formula	space group	theory	elastic Debye temperature [K]
orthorhombic TaTiRu6	#25	SevenNet-0 (machine-learned potential)	222.0